r2SCAN run on high-temperature Ir2LaSi2 finished: ħω_p,a = 4.6 eV, c-axis plasma frequency = 2.2 eV
r2SCAN run on Bi2Pd2O7 [Fd-3m] finished: formation energy per atom = -0.87 eV atom⁻¹
r2SCAN run on GaHfPd [P-62c] finished: intraband plasma frequency Ωp = 1.9 eV, rms Fermi velocity = 0.25 ×10⁶ m/s, Allen–Dynes logarithmically averaged phonon energy = 9.1 meV, coupling-weighted RMS phonon energy = 12 meV, λ⟨ω²⟩ = 83 meV², phonon energy at 50% of the integrated e-ph coupling strength λ = 9.9 meV
r²SCAN+SOC run on BiF5Ge [P1], electrons as charge carriers finished: thermopower S with 1e+18 carriers/cm³ at 600 K = -704 μV K⁻¹, thermopower S with 1e+19 carriers/cm³ at 600 K = -506 μV K⁻¹, thermopower S with 1e+20 carriers/cm³ at 600 K = -309 μV K⁻¹, thermopower S with 1e+21 carriers/cm³ at 600 K = -118 μV K⁻¹